## Bi3Sb3S2Te7 (P1)
PET-OMat-S+D3(BJ) (machine-learned potential) results
remark: doubtful; without LO-TO splitting
top zone-centre optical mode: 220 cm^-1

## MgSe (No. 160), P$_{Se}$ center (site 3 of 3), 1 of 12 replaced
PBEsol results
total spin moment per cell: 1 μB
maximum local spin moment: 0.416 μB

## K$_{2}$NaZnF$_{6}$ (No. 87), Cd$_{Zn}$ center, 1 of 4 replaced
optB86b-vdW results
N(E) within ~0.4 eV of E$_{F}$: 0.600 states/eV per atom

## PdNi$_{4}$, film with its surfaces parallel to the (100) planes, t$_{film}$ ≈ 7 Å, surface ∥ parent {211}_cubic, outermost Ni → Fe
WC results
magnetization M: 1.1 μ_B/atom